First-principles data

crystal & case & theory & remark & result \\
\hline
amorphous SiO2 with 4.1 OH per nm² & band of the antisymmetric Si-O stretch of OH bonded to Si (mixed with the bend of OH bonded to Si; one mode per cell) at the reacting site before the step O-H* + (O)2Hf(C5H5)(NMe2)* → (O)3Hf(C5H5)* + HNMe2 (earlier: HfCp(NMe2)3 binds at O-H and loses NMe2 as HNMe2, then the grafted group loses NMe2 as HNMe2 to another O-H), 1.5 nm² cell & r2SCAN+rVV10 & one small patch, and a learned potential made the glass & ⟨d⟩ of the stretching bonds 1.606 Å; longitudinal interatomic force constant (Cartesian IFC) of the bond 29.8 eV/Å²; proportion of the band due to the named motion 35 % \\
amorphous HfO2 with 6.7 OH per nm² & surface O atom (bonded to Hf, and to Hf of the adsorbate; level with the adsorbate-free surface's top heavy atom) beside the adsorbed product of the step O-Hf(C5H5)(NMe2)2* + H2O → O-Hf(C5H5)(NMe2)(OH)* + HNMe2 (earlier: HfCp(NMe2)3 binds at O-H and loses NMe2 as HNMe2), coverage 0.84 per nm² & r2SCAN+rVV10 & one small patch, and a learned potential made the glass; the product may have lower forms & d(O–Hf) 1.98 Å; surface–adsorbate O–Hf bond length 1.93 Å \\